DFT results

MgCr2B2 (I4/mmm); DFT (r2SCAN); formation energy 0.05 eV/atom
NaNbO2 (P6_3/mmc); r2SCAN+rVV10; formation energy -2.52 eV/atom
Ca5Ir3O12 (P-62m); DFT (r2SCAN); formation energy -2.16 eV/atom
Sr2AuPb2 (C2/m); DFT (r2SCAN); formation energy -0.70 eV/atom
Ti3C (Immm); DFT (r2SCAN); formation energy -0.48 eV/atom
TbCrO3 (terbium chromite) (Pnma); DFT (r2SCAN); formation energy -3.23 eV/atom
PbMnO(BO3) (Pnma); r2SCAN+U; formation energy -2.12 eV/atom
PbCrO(BO3) (Pnma); r2SCAN+U; formation energy -2.25 eV/atom